Calculated properties

## Cs1 Cu3 S2 (P-3m1, trigonal), Se atom occupying a S lattice site (SeS), substitution level 1/12
DFT-HSE06 results
substitution energy: 0.22 eV

## Ba3 Po1 Se2 (P-3m1, trigonal), (10-10) face, thickness t = 12.3 Å
DFT-r2SCAN results
ionization energy: 3.89 eV

## C5 Hf2 Nb2 W1 (R3m, rhombohedral), N atom occupying a C lattice site (NC) (next to 3 Hf and 3 W), substitution level 1/20
r2SCAN+D3(BJ)-ATM results
substitution energy: -1.33 eV

## As1 Ta1 (P63/mmc, hexagonal)
PET-OMat-S (machine-learned potential) results
volume: 17.5 Å³ per atom

## YRh2B2C (I4/mmm), (100) surface, 7.5 Å film
SCAN+rVV10 results
remark: doubtful: it includes the strain energy of another functional's geometry
surface energy: 2.27 J/m²

## Fe3 Pt4 Ti2 (C2/m, monoclinic), (001) face, thickness t = 23.0 Å
BEEF-vdW results
remark: doubtful
magnetic moment: 0.85 μB per atom

## alpha-PbO2-type SnO2, Lu atom occupying a Sn lattice site (LuSn), 25% Lu doping
DFT-r2SCAN results
net spin moment of the cell: 1 μB
largest spin moment on one atom: 0.248 μB

## Ge2 Ta2 Ti1 (P4/mbm, tetragonal)
v2-sregTM results
density of states within about 0.2 eV of the Fermi level: 0.323 states/eV per atom

## Al9 Cu1 Ni1 Pt4 (P1, triclinic)
DFT-r2SCAN results
lattice constant a: 4.120 Å
lattice constant b: 4.120 Å
lattice constant c: 17.13 Å

## Ru (R-3m), (11-20) surface, 5.4 Å film
AM05 results
work function: 4.22 eV
measured: Ru (hcp, P63/mmc): work function 4.52 eV (photoelectric)

## Co1 Ge1 Zr1 (P4/nmm, tetragonal)
DFT-r2SCAN results
formation energy: -0.67 eV per atom

## Fe3 Ge1 Sn2 (P6/mmm, hexagonal), As atom occupying a Ge lattice site (AsGe), substitution level 1/6
SCAN+rVV10 results
remark: not the ground state
density of states within about 0.4 eV of the Fermi level: 0.528 states/eV per atom
spin polarisation near the Fermi level: -10.26 %
net spin moment of the cell: 44.2 μB
largest spin moment on one atom: 2.605 μB